formula; symmetry; system; theory; remark; result
tetragonal KMg4SbBi2; P4/mmm, No. 123; +2.4% uniaxial strain parallel to [001]; LAK; -; "energy difference ΔE with respect to the unstrained lattice 1.857 meV per atom; uniaxial tensile stress (negative in compression) 0.784 GPa"
CuPN2; I-42d; +2.4% uniaxial strain along [001], other dimensions held; TM; -; "energy difference ΔE with respect to the unstrained lattice 5.244 meV per atom; uniaxial tensile stress (negative in compression) 8.163 GPa"
beta-Sn; -; -1.2% uniaxial strain parallel to [100]; DFT-r2SCAN; doubtful; energy difference ΔE with respect to the unstrained lattice -0.175 meV per atom
orthorhombic BaSrCuAs2; Cmc21, No. 36; shear strain of +4.5% between the [001] and [010] directions; PET-MAD-S 1.6 (machine-learned potential); doubtful: it relaxed to a cell whose proportions differ from the given one's by over 8%; "energy difference ΔE with respect to the unstrained lattice 0.697 meV per atom; shearing stress (τ) 0.609 GPa"
orthorhombic TiTa3Si2; Fmm2, No. 42; (001) plane strained biaxially by +1.5%; PET-OMat-S (machine-learned potential); -; "energy difference ΔE with respect to the unstrained lattice 7.689 meV per atom; average in-plane normal stress (+ tensile, − compressive) 5.012 GPa"
orthorhombic GaAl7N8; Cmmm, No. 65; (001) plane strained biaxially by +1%; DFT-PBEsol; -; "energy difference ΔE with respect to the unstrained lattice 3.336 meV per atom; average in-plane normal stress (+ tensile, − compressive) 6.396 GPa"
rhombohedral YSc5AlN7; R3m, No. 160; -1% uniaxial strain parallel to [1-100]; DFT-r2SCAN; -; "energy difference ΔE with respect to the unstrained lattice 1.279 meV per atom; uniaxial tensile stress (negative in compression) -3.631 GPa"
trigonal AlSiCN; P3m1, No. 156; (11-20) plane strained biaxially by +3%; PET-OMAD-S+D3(BJ) (machine-learned potential); -; "energy difference ΔE with respect to the unstrained lattice 25.70 meV per atom; average in-plane normal stress (+ tensile, − compressive) 13.02 GPa"
monoclinic Cd4SeTe3; Pm, No. 6; under biaxial strain of -1.5% in the (001) plane, other dimensions fixed; DFT-PBEsol; -; "energy difference ΔE with respect to the unstrained lattice 4.636 meV per atom; average in-plane normal stress (+ tensile, − compressive) -1.567 GPa"
L12 NbRh3; -; (111) plane strained biaxially by -1%; PET-OMat-S (machine-learned potential); -; "energy difference ΔE with respect to the unstrained lattice 5.079 meV per atom; average in-plane normal stress (+ tensile, − compressive) -5.641 GPa"
tetragonal Mg2CdZnO4; I-42m, No. 121; (001) plane strained biaxially by +2.4%; r2SCAN+D3(BJ); -; "energy difference ΔE with respect to the unstrained lattice 3.110 meV per atom; average in-plane normal stress (+ tensile, − compressive) 1.548 GPa"
trigonal CaMn2P2; P-3m1, No. 164; +1.5% strain along [0001], no Poisson relaxation; TPSS; doubtful; "energy difference ΔE with respect to the unstrained lattice 1.741 meV per atom; uniaxial tensile stress (negative in compression) 2.410 GPa"
tetragonal YSc2InN4; I-4m2, No. 119; (001) plane strained biaxially by -2.4%; MACE-MPA-0 (machine-learned potential); -; "energy difference ΔE with respect to the unstrained lattice 17.63 meV per atom; average in-plane normal stress (+ tensile, − compressive) -9.625 GPa"
MgZnO2; C2/m; -2% uniaxial strain along [010]; DFT-PBEsol; -; "energy difference ΔE with respect to the unstrained lattice 3.435 meV per atom; uniaxial tensile stress (negative in compression) -5.354 GPa"
tetragonal GeSi3; P-4m2, No. 115; shear strain of +1.5% between the [100] and [001] directions; GFN1-xTB (tight binding); -; "energy difference ΔE with respect to the unstrained lattice 0.832 meV per atom; shearing stress (τ) 0.788 GPa"
orthorhombic Ba3CaTe4; Cmmm, No. 65; (001) plane strained biaxially by +1%; optB88-vdW; -; "energy difference ΔE with respect to the unstrained lattice 1.632 meV per atom; average in-plane normal stress (+ tensile, − compressive) 0.630 GPa"
trigonal Be3Zn3S5Se; P3m1, No. 156; (0001) plane strained biaxially by +1%; DFT-PBEsol; -; "energy difference ΔE with respect to the unstrained lattice 1.781 meV per atom; average in-plane normal stress (+ tensile, − compressive) 1.641 GPa"
orthorhombic AgHSe; Aem2, No. 39; under biaxial strain of +3% in the (100) plane, other dimensions fixed; rVV10; -; "energy difference ΔE with respect to the unstrained lattice 3.870 meV per atom; average in-plane normal stress (+ tensile, − compressive) 0.899 GPa"
ZrHfNbN3; P3m1; -2.25% biaxial strain in the (0001) plane; HSE03; doubtful; energy difference ΔE with respect to the unstrained lattice 18.11 meV per atom
tetragonal PH4Br; P4/nmm, No. 129; shear strain of +4.5% between the [100] and [001] directions; rVV10; -; "energy difference ΔE with respect to the unstrained lattice 1.237 meV per atom; shearing stress (τ) 0.683 GPa"
monoclinic Sc3In3Al2N8; P2/m, No. 10; -2% uniaxial strain parallel to [010]; DFT-r2SCAN; -; "energy difference ΔE with respect to the unstrained lattice 4.950 meV per atom; uniaxial tensile stress (negative in compression) -7.269 GPa"
cubic CaCu4In; F-43m, No. 216; -1.5% uniaxial strain parallel to [001]; PET-OMat-S (machine-learned potential); -; "energy difference ΔE with respect to the unstrained lattice 0.890 meV per atom; uniaxial tensile stress (negative in compression) -1.218 GPa"
tetragonal Cs2Li4Br5Cl; I-42m, No. 121; shear strain of +2.4% between the [100] and [001] directions; DFT-PBEsol; -; "energy difference ΔE with respect to the unstrained lattice 0.618 meV per atom; shearing stress (τ) 0.293 GPa"
tetragonal BaMgBiF; P4/nmm, No. 129; (001) plane strained biaxially by +1%; r2SCAN+D3(BJ); -; "energy difference ΔE with respect to the unstrained lattice 1.117 meV per atom; average in-plane normal stress (+ tensile, − compressive) 0.668 GPa"